At the DFT-PBEsol level, a neutral Cs(i) center in CsB3C5 (space group Amm2, no. 38) (36-atom cell) shows a density of states within about 0.4 eV of the Fermi energy of 0.145 states/eV per atom.